First-principles data

RPBE//rev-vdW-DF2 run on breakdown of C2H5 already adsorbed on Al/Ni-terminated NiAl(110) into CH3* and CH2* finished: forward barrier E_a,fwd, referenced to the adsorbed reactant = 1.62 eV
RPBE//rev-vdW-DF2 run on SiH3Cl(ads) → SiH3(ads) + Cl(ads) on Si-terminated PtSi(011) (axes b < a < c) (remark: the reactant is unbound in this method, so this means little) finished: forward barrier E_a,fwd, referenced to the adsorbed reactant = 0.70 eV
optB88-vdW//rev-vdW-DF2 run on reaction cyclo[CH(SiCl)CHCHCHCH]* → (Cp)* + SiCl* on Si/Ti-terminated C54-TiSi2(131) (axes a < b < c) (remark: the same calculation in rev-vdW-DF2 missed its lab check; an earlier saddle may be higher) finished: forward barrier E_a,fwd, referenced to the adsorbed reactant = 0.07 eV
rev-vdW-DF2 run on reaction cyclo[C(C(C)(CH2))CCC(CH2)CHCH]* → cyclo[C(CC)CCC(CH2)CHCH]* + CH2* on Ru(10-15) (remark: this method missed its lab check) finished: forward barrier E_a,fwd, referenced to the adsorbed reactant = 1.42 eV
rev-vdW-DF2 run on AlHCl2* dissociation to AlCl2* + H* at the (111) surface of rhodium (remark: this method missed its lab check) finished: forward barrier E_a,fwd, referenced to the adsorbed reactant = 0.02 eV, transition-state energy relative to the gas-phase reactant = -2.84 eV
RPBE//rev-vdW-DF2 run on reaction AlH(Cp)* → AlH* + (Cp)* on Al-terminated γ-TiAl(110) finished: forward barrier E_a,fwd, referenced to the adsorbed reactant = 0.56 eV
r2SCAN+rVV10//rev-vdW-DF2 run on reaction Mo(C6H6)2* → Mo(cyclo[CCHCHCHCHCH])(C6H6)* + H* on Mo(110) precovered with 4.6 O per nm², lateral cell area: 1.75 nm² (remark: the same calculation in rev-vdW-DF2 missed its lab check on clean surfaces' barriers) finished: forward barrier E_a,fwd, referenced to the adsorbed reactant = 0.77 eV, difference in gas-referenced transition-state energy between the covered and clean surfaces (covered − clean) = 0.20 eV
optB88-vdW//rev-vdW-DF2 run on surface reaction CH3CHC_ads → CH2CHC_ads + H_ads on single-crystal Ir(211) (remark: the same calculation in rev-vdW-DF2 missed its lab check) finished: forward barrier E_a,fwd, referenced to the adsorbed reactant = 0.59 eV